Within DFT-r2SCAN, orthorhombic V3W2Cr (space group Cmmm, no. 65) is found to have a free-carrier plasma frequency of 5.33 eV, a square root of the mean-square Fermi velocity of 4.39 ×10⁵ m/s, a ρλ of 8.44 ×10⁻¹⁶ Ω m², a lowest free-carrier plasma energy of 3.85 eV, a ħω_p (max) of 6.50 eV and a resistivity scaling figure of merit ρλ for the best axis of 5.63 ×10⁻¹⁶ Ω m².

Within DFT-r2SCAN, rhombohedral MnSc2HfS6 (space group R3, no. 146) is found to have an average volume per atom of 20.9 Å^3/atom.

triclinic C12H11NO7 (space group P-1, no. 2) was studied in r2SCAN+rVV10, where its electron m* (∥ a) equals 4.5 mₑ.

Within r2SCAN+rVV10, triclinic C16H28N2NiO10S4 (space group P-1, no. 2) is found to have a formation energy from the elements of -0.48 eV per atom.

rhombohedral Hf2ZrV9 (space group R-3m, no. 166) was studied in DFT-r2SCAN, where its Zr magnetic moment equals 0.09 Bohr magnetons.

Within DFT-r2SCAN, hexagonal Y2RhSi3 (space group P6/mmm, no. 191) is found to have a shear modulus of 68.9 GPa, a Young's modulus (Y) of 171 GPa, a Poisson's ratio of 0.24, a D_calc of 5.27 g cm⁻³, a bulk modulus of elasticity of 103 GPa and an A^U of 0.49.

tetragonal La2RuAuC (space group P4/mmm, no. 123) was studied in DFT-r2SCAN, where its closest Ru–C contact distance equals 1.94 Å, its closest La–C contact distance equals 2.67 Å and its closest La–Au contact distance equals 3.30 Å.

Ca4SnS5 (space group I4) was studied in DFT-r2SCAN, where its closest Sn–S contact distance equals 2.70 Å and its closest Ca–S contact distance equals 2.84 Å.

tetragonal Na4TiS4 (space group P-42_1c, no. 114) was studied in r2SCAN shifted to the HSE06 gap, where its threshold energy for direct absorption of 1 per micrometer equals 3.41 eV, its computed E_onset − Eg equals 0.03 eV, its threshold energy for direct absorption of 10 per micrometer equals 3.67 eV, its absorption coefficient at 589 nm from direct transitions equals 0.00 per μm and its limiting efficiency of a 0.5-micrometre-thick solar cell based on the direct absorption spectrum equals 1.6 %.

Ag4Au8In (space group Pmm2) was studied in DFT-r2SCAN, where its ε2 at 3 eV excluding the intraband (Drude) term equals 6.1 and its ε2 at 5 eV excluding the intraband (Drude) term equals 4.2.

Within DFT-r2SCAN, Ca2Rh5InP2 (space group P4/mbm) is found to have a closest Rh–P contact distance of 2.33 Å, a closest Ca–P contact distance of 2.80 Å and a closest Rh–In contact distance of 2.85 Å.

Within r2SCAN+rVV10, hexagonal Ba2Ni (space group P6_3mc, no. 186) is found to have a N(EF) of 0.45 per eV per atom.